Simulation summary

1. CoPdCuSn (P3m1), Ni substituting for Co, 1 in 9: HSE06 hybrid DFT density of electronic states g(E) within roughly 0.4 eV on either side of the Fermi level 0.347 states/eV per atom